{"formula": "hexagonal niobium gallium carbide (0001) grown on trigonal silica(10-10)", "xc": "r2SCAN+rVV10", "shortest interatomic distance across the interface [Å]": 2.23}
{"formula": "cubic platinum(111) grown on tetragonal Ba2TiSi2O8(100)", "xc": "r2SCAN+rVV10", "shortest interatomic distance across the interface [Å]": 2.04, "interfacial dipole shift [eV]": 1.94}
{"formula": "orthorhombic nickel monosilicide (001) grown on orthorhombic distrontium silicide (100)", "xc": "r2SCAN+rVV10", "shortest interatomic distance across the interface [Å]": 2.29, "interfacial dipole shift [eV]": 3.17}
{"formula": "R-3m PdCoO2(0001) on Ibam SiS2(100)", "xc": "r2SCAN+rVV10", "shortest interatomic distance across the interface [Å]": 2.19, "interfacial dipole shift [eV]": -0.50}
{"formula": "monoclinic tantalum triselenide (001) grown on tetragonal strontium molybdate (101)", "xc": "r2SCAN+rVV10", "shortest interatomic distance across the interface [Å]": 3.09, "interfacial dipole shift [eV]": 0.41}
{"formula": "tungsten(100) [Im-3m] grown on monoclinic Zn3Mo2O9(10-2)", "xc": "r2SCAN+rVV10", "shortest interatomic distance across the interface [Å]": 1.91, "interfacial dipole shift [eV]": -0.20}
{"formula": "I4/mmm In(101) on F-43m ZnSe(110)", "xc": "r2SCAN+rVV10", "shortest interatomic distance across the interface [Å]": 2.66, "interfacial dipole shift [eV]": -0.81}
{"formula": "cubic Co2MnGe(100) grown on cubic magnesium oxide (100)", "xc": "r2SCAN+rVV10", "shortest interatomic distance across the interface [Å]": 2.01, "interfacial dipole shift [eV]": 1.76}